| Formula | Symmetry | Case | Method | Remark | Result |
|---|---|---|---|---|---|
| Ag5MgSc4 | P4/mmm, no. 123 | neutral V_Ag (site 3 of 3), 40 atoms per supercell | SOGGA11 | - | average DOS within approximately ±0.4 eV of the Fermi level 0.822 states/eV per atom |
| Ge2Ta | P6_222, no. 180 | (11-20) surface plane, 6.6 Å thick film | HSE06 hybrid DFT | doubtful: it includes the strain energy of another functional's geometry | surface energy γ 1.68 J m⁻² |
| InGaAl8N4P6 | Cm | - | MACE-MPA-0 (machine-learned potential) | - | V/N 17.0 A^3/atom |
| Pt3Si6Ti | P3m1, no. 156 | neutral Pt_i, 30-atom host supercell, chemical potentials taken from the elemental phases | HSE06 hybrid DFT | doubtful: it includes the strain energy of another functional's geometry | formation energy E_f -0.71 eV |
| PtTa | P4/mmm, no. 123 | (110) surface plane, 17.8 Å thick film | r2SCAN+SOC | - | average DOS within approximately ±0.2 eV of the Fermi level 0.623 states/eV per atom |
| AuNiSn6 | C2/m, no. 12 | As_Sn (site 3 of 4), on 1 of 24 sublattice sites | vdW-DF-C09 | doubtful: it includes the strain energy of another functional's geometry | substitution energy 0.01 eV |
| Al2Au3Ga | P2_1/m, no. 11 | neutral Ga_Al (8-fold site), 24 atoms per supercell | HSEsol | - | average DOS within approximately ±0.4 eV of the Fermi level 0.229 states/eV per atom |
| RuSeTe | P2_13, no. 198 | (001) surface plane, 6.2 Å thick film | DFT (PBEsol) | - | surface energy γ 1.05 J m⁻² |
| As4Hf2Pd4Ti | Pm, no. 6 | Te_As (next to 2 Hf, 4 Pd and 1 Ti), on 1 of 16 sublattice sites | SCAN+rVV10 | - | substitution energy 0.51 eV |
| Cs2AgCuBr6 | I4/mmm | - | SevenNet-l3i5 (machine-learned potential) | - | heat of formation -1.03 eV per atom |
| PdRh3 | I4/mmm, no. 139 | (100) surface plane, 5.7 Å thick film | TASK | - | work function 4.57 eV |
| Co8Nb2TaTi | P-4m2, no. 115 | - | PBEsol+DMFT | - | long-time d-shell moment in the paramagnet (maximum over sites) 0.299 μB; largest instantaneous d-shell magnetic moment 1.762 μB |